Within DFT-r2SCAN, NiCo$_{3}$ in #10 is found to have a D(E) averaged from about 0.2 eV below to about 0.2 eV above E$_{F}$ of 0.758 states/eV per atom, a near-E$_{F}$ spin polarization of -65.00 % and a maximum site-projected spin moment of 1.841 μ_B.
alpha-tungsten disilicide (-1% axial strain in the [100] direction) was studied in DFT-PBEsol, where its D(E) averaged from about 0.2 eV below to about 0.2 eV above E$_{F}$ equals 0.088 states/eV per atom, its strain-induced change in total energy equals 1.687 meV atom⁻¹ and its uniaxial stress σ (positive in tension) equals -4.051 GPa.
Within DFT (LDA), ZrTe$_{2}$ (zirconium ditelluride) in #164 ((0001) biaxial strain, ε$_{∥}$ = +3%, ε$_{⊥}$ = 0) is found to have a D(E) averaged from about 0.2 eV below to about 0.2 eV above E$_{F}$ of 0.282 states/eV per atom, an average band velocity magnitude at E$_{F}$ of 4.367 10⁵ m/s, a strain-induced change in total energy of 15.06 meV atom⁻¹ and an average in-plane normal stress (+ tensile, − compressive) of 2.703 GPa.
Within DFT-PBEsol, ZrWTe8 in P422 (+2.4% uniaxial strain along [110]) is found to have a D(E) averaged from about 0.2 eV below to about 0.2 eV above E$_{F}$ of 0.296 states/eV per atom, a strain-induced change in total energy of 3.425 meV atom⁻¹ and a uniaxial stress σ (positive in tension) of 1.566 GPa.